DFT results

| Crystal | Symmetry | Functional | Average volume per atom [Å3/atom] |
|---|---|---|---|
| monoclinic Co2Fe | C2/c | SevenNet-0 (machine-learned potential) | 11.1 |